First-principles data

Q: What does HISS give for an As vacancy near the interface of Al2O3 on cation-terminated In0.5Ga0.5As(001) (4.9 Å into the In0.5Ga0.5As from interface 1, the upper cation-terminated (001) face of In0.5Ga0.5As against Al2O3, at a site bonded to 2 Ga + 2 In) (remark: one site in one model; one charge is only metastable; includes a wider rearrangement of the stack; the same calculation in HSE06 missed its lab check)?
A: The thermodynamic charge transition level ε(+1/-1) referenced to the In0.5Ga0.5As valence band maximum is 1.04 eV and the thermodynamic charge transition level ε(-1/-2) referenced to the In0.5Ga0.5As valence band maximum is 1.40 eV.